BaSrTl4Se4 in P2/m, on the lattice of BaSrTl4S4 by revM06 -> calculated band gap 2.85 eV
tetragonal BaLaRu₂O₆ in P4/mmm by MS-B86bl -> density of states within about 0.2 eV of the Fermi level 0.413 states/eV per atom, spin polarisation near the Fermi level -78.16 %, largest spin moment on one atom 1.068 μB